Calculated properties

crystal & case & theory & remark & result \\
\hline
Ni in place of Ti at the interface of C54-TiSi2(311) on Si(111) & 1.3×10¹⁴ per cm² & HSE06 & another sort of site lies lower; the contact is strongly strained; an idealized interface; the same calculation in r2SCAN failed its lab check & site energy w.r.t. the main interface site (substitutional, 1st Si atomic layer) -0.63 eV; substitutional site energy on the Ti site in the first atomic layer of C54-TiSi$_2$, relative to the main interface site 0.00 eV; E$_{bulk}$ − E$_{interface}$ for a substitutional dopant on the Ti site of C54-TiSi$_2$, with E$_{interface}$ taken at the main interface site 1.51 eV \\
Sn substituting for Ge at the NiGe(212)/Ge(001) interface & 1.55·10¹⁴ at./cm² & r²SCAN & the contact is strongly strained; an idealized interface; this method failed its lab check & energy with respect to the main interfacial site when replacing Ge in the germanium interior 0.41 eV; substitutional impurity energy in the seventh atomic plane of germanium, referenced to the principal interface site 0.39 eV; E$_{rel}$ (substitutional, Ge atomic layer 3, main interface site = 0) 0.12 eV; energy difference ΔE (substitutional site in the 2nd Ge atomic plane minus main interfacial site) 0.02 eV; site energy w.r.t. the main interface site (substitutional, 1st Ge atomic layer) 0.00 eV; site energy for Ge-site substitution in the third atomic plane of NiGe (referenced to the main interfacial site) 0.04 eV \\
interstitially incorporated H at the SiO$_2$/Si(111) boundary, abrupt interface structure & 1.95·10¹⁴ at./cm² & r²SCAN & another sort of site lies lower; energies inside the oxide are probably several eV too high; an idealized interface; this method failed its lab check & energy change on moving from the main interface site to an interstitial site in the bulk of silicon 0.40 eV; E(interstitial at interface) − E(main interface site) 0.00 eV; relative energy of the impurity substituting for O at the interface, referenced to the main interface site -0.58 eV; interstitial energy in the SiO$_2$ interior with respect to the main interface site 1.06 eV \\
Si-site C at the interface of TiSi$_2$(010) (C54 structure) with silicon (001) & 1.35·10¹⁴ at./cm² & r²SCAN & another sort of site lies lower; the contact is strongly strained; an idealized interface; this method failed its lab check & energy of the impurity on an interstitial site within the C54-phase TiSi$_2$ interior, measured from the main interface site 1.76 eV; E$_{bulk}$ − E$_{interface}$ for a substitutional dopant on the Si site of C54-TiSi$_2$, with E$_{interface}$ taken at the main interface site 2.82 eV \\
substitutional As at the SiO$_2$/Si(111) interface, Si site, abrupt interface model & 1.95·10¹⁴ at./cm² & r²SCAN & energies inside the oxide are probably several eV too high; an idealized interface; this method failed its lab check & substitutional impurity energy on the oxygen site in the bulk region of SiO$_2$, referenced to the principal interface site 1.46 eV \\
substitutional Be on Ge or Si sites at the Si$_{0.5}$Ge$_{0.5}$/Si(111) interface & 1.95·10¹⁴ at./cm² & r²SCAN & the alloy is an ordered stand-in & site energy when replacing silicon in the second atomic layer of Si$_{0.5}$Ge$_{0.5}$, with the main interface site taken as zero 0.00 eV; substitutional impurity energy on the germanium site in the bulk region of Si$_{0.5}$Ge$_{0.5}$, referenced to the principal interface site -0.01 eV; substitutional impurity energy on the silicon site in the bulk region of Si$_{0.5}$Ge$_{0.5}$, referenced to the principal interface site -0.07 eV \\
Te in place of As at the interface of TiN(001) on In0.5Ga0.5As(001) & 1.44×10¹⁴ per cm² & HSE06 & an idealized interface; the same calculation in r2SCAN failed its lab check on Si and Ge & substitutional impurity energy on the arsenic site in the bulk region of In$_{0.5}$Ga$_{0.5}$As, referenced to the principal interface site 1.18 eV; site energy for As-site substitution in the third atomic plane of In$_{0.5}$Ga$_{0.5}$As (referenced to the main interfacial site) 0.81 eV; energy on the As site in the first atomic layer of In$_{0.5}$Ga$_{0.5}$As relative to the main interface site 0.00 eV \\
substitutional La at the SiO$_2$/Si(110) interface, Si site, abrupt interface model & 1.59·10¹⁴ at./cm² & r²SCAN & energies inside the insulator are largely the cost of charging the slab; an idealized interface; this method failed its lab check & interstitial energy in the SiO$_2$ interior with respect to the main interface site 1.41 eV \\
interstitial F atom at the interface between C54-TiSi$_2$(111) and the Si(001) substrate & 1.12·10¹⁴ at./cm² & HSE06 & another sort of site lies lower; an idealized interface; the same calculation in r2SCAN failed its lab check & energy change on moving from the main interface site to an interstitial site in the bulk of silicon 2.02 eV; E(interstitial at interface) − E(main interface site) 0.00 eV; energy of the impurity on an interstitial site within the C54-phase TiSi$_2$ interior, measured from the main interface site 3.46 eV \\
P_Si substitutional defect at the interface of beta-Si$_3$N$_4$ on Si(111) & 1.95·10¹⁴ at./cm² & r²SCAN & another sort of site lies lower; a nearly equal site gives another shift; energies inside the insulator are largely the cost of charging the slab; an idealized interface; this method failed its lab check & −E$_{seg}$ for a dopant on the Si site in bulk β-Si$_3$N$_4$, with E$_{seg}$ = E(main interface site) − E(bulk) 4.21 eV; −E$_{seg}$ for a dopant on the N site in bulk β-Si$_3$N$_4$, with E$_{seg}$ = E(main interface site) − E(bulk) 2.34 eV \\
Te in place of Ge at the interface of GaAs on Ge(110) & 1.46×10¹⁴ per cm² & HSE06 & - & energy with respect to the main interfacial site when replacing Ge in the germanium interior 0.30 eV; site energy w.r.t. the main interface site (substitutional, 1st Ge atomic layer) 0.00 eV \\
As substituting for Si at the WSi$_2$(110)/Si(111) interface & 1.95·10¹⁴ at./cm² & HSE06 & the contact is strongly strained; an idealized interface; the same calculation in r2SCAN failed its lab check & energy with respect to the main interfacial site when replacing Si in the silicon interior 0.63 eV; E$_{rel}$ (substitutional, Si atomic layer 3, main interface site = 0) 0.47 eV; energy difference ΔE (substitutional site in the 2nd Si atomic plane minus main interfacial site) 0.00 eV; substitutional impurity energy on the silicon site in the bulk region of WSi$_2$, referenced to the principal interface site 1.43 eV \\
Al(001) contact on As-terminated GaAs(001) with Ga replaced by Sn at the interface & 1.56·10¹⁴ at./cm² & HSE06 & an idealized interface; the same calculation in r2SCAN failed its lab check on Si and Ge & substitutional impurity energy on the gallium site in the bulk region of GaAs, referenced to the principal interface site 0.84 eV; impurity energy on the Ga sublattice in the fourth atomic plane of GaAs, referenced to the principal interfacial site 0.31 eV; site energy when replacing gallium in the second atomic layer of GaAs, with the main interface site taken as zero 0.00 eV \\
W_Ni substitutional defect at the interface between NiSi(010) and Si(001) & 1.69·10¹⁴ at./cm² & r²SCAN & an idealized interface; this method failed its lab check & energy change on moving from the main interface site to an interstitial site in the bulk of silicon 2.99 eV; site energy when replacing nickel in the second atomic layer of NiSi, with the main interface site taken as zero 0.00 eV; site energy for Ni-site substitution in the third atomic plane of NiSi (referenced to the main interfacial site) 0.43 eV; substitutional impurity energy on the nickel site in the bulk region of NiSi, referenced to the principal interface site 0.61 eV \\
Se substituting for Si at the TiSi(101)/Si(001) interface & 1.69·10¹⁴ at./cm² & r²SCAN & a nearly equal site gives another shift; an idealized interface; this method failed its lab check & energy with respect to the main interfacial site when replacing Si in the silicon interior 1.45 eV; substitutional impurity energy in the seventh atomic plane of silicon, referenced to the principal interface site 1.40 eV; E$_{rel}$ (substitutional, Si atomic layer 3, main interface site = 0) 0.72 eV; energy difference ΔE (substitutional site in the 2nd Si atomic plane minus main interfacial site) 0.09 eV; site energy w.r.t. the main interface site (substitutional, 1st Si atomic layer) 0.34 eV; energy on the Si site in the first atomic layer of TiSi relative to the main interface site 0.00 eV \\
Si$_{0.5}$Ge$_{0.5}$/Ge(001) heterojunction with an interfacial Ge or Si atom replaced by Te & 1.55·10¹⁴ at./cm² & HSE06 & the alloy is an ordered stand-in & energy with respect to the main interfacial site when replacing Ge in the germanium interior 0.19 eV; energy on the Ge site in the first atomic layer of Si$_{0.5}$Ge$_{0.5}$ relative to the main interface site 0.00 eV; site energy when replacing germanium in the second atomic layer of Si$_{0.5}$Ge$_{0.5}$, with the main interface site taken as zero 0.01 eV; substitutional impurity energy on the germanium site in the bulk region of Si$_{0.5}$Ge$_{0.5}$, referenced to the principal interface site -0.07 eV \\